amorphous phase of Si3N4, one Kr atom
functional: r²SCAN on r²SCAN+rVV10 geometries
remark: not checked against measurements; a learned potential made the glass; in some cells a lower path may be missing
median percolation barrier for permeation through 5 glass cells, each measured from the free gas: 9.36 eV
overall diffusion barrier along the optimal minimum-energy path (MEP) through the glass, referenced to the lowest-energy site (5-cell median): 7.03 eV

gaseous Si(CH2SiMe3)Cl3⁻, doublet, anion of: trichloro(trimethylsilylmethyl)silane
functional: ωB97X-D3(BJ)
largest Cl-Si-Cl angle (at the central atom): 157 degrees

hydroxylated m-ZrO2(-111) with 4.5 bridging OH/nm², reaction Mo(CO)6 → Mo(CO)5* + CO, 1.33 nm² cell, gas at 10 Pa
functional: transition-state theory on rev-vdW-DF2//r²SCAN+rVV10
remark: this method missed its lab check on sticking probabilities
Arrhenius activation energy for reaction from the adsorbed state (250 °C): 1.05 eV
log10 of the rate constant from the adsorbed state in s⁻¹ at 250 °C: 2.5
log10 of the backward rate constant (s⁻¹) at 250 °C: 7.3
log10 of the probability of reaction per gas-surface collision at 250 °C: -10.7

single F-for-O substitution in an amorphous oxide with cation composition In:Ga:Zn = 1:3:2, at an O site originally bonded to Ga at 1.85 Å, In at 2.09 Å, In at 2.09 Å, Fermi level at the conduction band minimum, against ½F2 and ½O2
functional: HSE06 hybrid DFT
remark: a learned potential made the glass; not checked against measurements; one site in one model
energy of formation for charge state +1: -0.41 eV
energy of formation for charge state -1: 0.01 eV

GaAs, Va_Ga-N_As complex, charge -2, spin 1/2, about C1 symmetry, nucleus: As with 4 Ga at 2.45 to 2.50 Å, 4.16 Å from the atom with the most spin
functional: HSE06 hybrid DFT
remark: the isotropic part lacks core polarization; in a test radical the isotropic part was over 25% off the all-electron value
principal HFCC A(⁷⁵As), smallest in magnitude: 6.63 MHz
intermediate-magnitude principal value of the ⁷⁵As hyperfine tensor: 7.66 MHz
⁷⁵As A-tensor principal value A3 (ordered by increasing magnitude): 57.2 MHz

antiparallel SnSe2 homobilayer switching from AbC AcB to AbC BaC stacking by interlayer sliding, at -2% biaxial strain, sites lettered from the bottom, anions in capitals
functional: HSE06-D3(BJ) on r²SCAN+rVV10 geometries
remark: not checked against measurements
change in electrostatic potential difference across the slab (vacuum above minus vacuum below): -18.2 mV
switchable 2D sheet polarization (half the size of the change in dipole per area normal to the plane): 0.080 pC/m

HfO2:(Lu,Nb) in the polar Pca2₁ phase, on 3.12% and 3.12% of cation sites respectively, stress-free, one quasi-random Hf30LuNbO64 cell
functional: r²SCAN+rVV10
one third of the trace of the static dielectric tensor at fixed strain: 21.4
ε11^S (static, a = long axis): 19.2
κ along b (static, fixed strain): 23.3
ε33^S (static, polar axis c): 21.8

CpH(ads) → Cp(ads) + H(ads) on Ru(0001)
functional: r²SCAN+rVV10//rev-vdW-DF2
remark: the same calculation in rev-vdW-DF2 missed its lab check
intrinsic activation energy of the surface step, from the adsorbed reactant: 0.29 eV
transition-state level on the energy profile, with the gas-phase reactant as zero: -2.44 eV